DFT results

TMS-functionalized α-cristobalite SiO2(101) with 2.4 O-TMS and 2.4 OH per nm², C atom (in C7H6O; bonded to H and 2 C; one of 5 alike) of reacted benzaldehyde (turned into C8H9O (with CH3 from the slab, on Si)), coverage 0.61 per nm² | r2SCAN ΔSCF on r2SCAN+rVV10 geometries (remark: its lab check passed, but had no case like this; one of several forms of this termination; other products may be lower) | EB(C 1s) (adsorbate-free surface E_vac = 0, calibrated to one experimental line) 289.11 eV